{"compound": "La3Au4Al7", "space_group": "C2/m", "method": "DFT-r2SCAN", "unscreened Drude plasma energy [eV]": 3.24, "smallest principal Drude plasma energy ħω_p [eV]": 2.52, "lowest plasmon energy ħω_pl [eV]": 13.62, "localized surface plasmon resonance quality factor −ε1/ε2 at 633 nm": 0.20, "fraction of incident sunlight absorbed by an opaque specimen [%]": 39, "luminous transmittance of a 10 nm thick film [%]": 23}